crystal  case  method  remark  Fermi level above the amorphous In2O3 VBM at which charge states +1 and -1 have equal formation energy [eV]
extra H atom at an interstitial site near the amorphous HfO2/amorphous In2O3 interface  1.7 Å into the amorphous In2O3 from interface 2, bonded to 1 O at charge +1, bonded to 2 In at charge -1  HISS  one site in one model; one charge is only metastable; the same calculation in HSE06 missed its lab check  4.45